Simulation summary

(0001)-oriented wurtzite AlN between shorted (111)-oriented platinum electrodes, 8 cation planes thick, fcc Pt strained to fit the film, abrupt single-domain model, with 2/3 N added for each outermost cation at its top interface, polarized away from the top interface
functional: RPBE on r2SCAN+rVV10 geometries
remark: the same calculation in HSE06 missed its lab check; an electrode reconstructed
E$_{C}$ − E$_{F}$ at the interface that the polarisation points away from: 3.36 eV
Schottky barrier for electrons Φ$_{Bn}$ (P toward the contact): 3.05 eV
hole Schottky barrier height with polarization pointing away from the interface: 0.97 eV
hole barrier Φ$_{h}$ at the interface with positive bound polarization charge: 1.28 eV